Zr2Ti2Pt3Si5 in C2 by RPBE (remark: doubtful: it includes the strain energy of another functional's geometry) => formation energy per atom -0.52 eV/atom
HfNb2N3 in I4/mmm by GGA-PBEsol => unit-cell edge length a 3.121 angstrom, lattice parameter c 13.34 angstrom, mass per unit volume 10.38 g/cm³, average nearest-neighbor distance 2.172 angstrom, minimum first-shell coordination distance d$_{min}$ of N 2.164 angstrom, longest N–neighbour distance in the first coordination sphere 2.340 angstrom
zirconium germanate in I$\bar{4}$m2, #119 by MACE-MPA-0+D3(BJ) (machine-learned potential) => elastic constant C$_{44}$ 45.28 GPa, ν$_{VRH}$ 0.358, longitudinal sound speed in the polycrystalline material 7.008 km/s, polycrystalline shear wave velocity 3.294 km/s, Debye temperature from elastic constants 472.3 K
Fe6CoPt in P4/mmm by GGA-PBEsol => polycrystalline shear wave velocity 2.947 km/s, Debye temperature from elastic constants 431.7 K